{"compound": "Ac2Pu2O7", "space_group": "Fd-3m", "method": "r²SCAN+U", "E_f [eV per atom]": -3.66}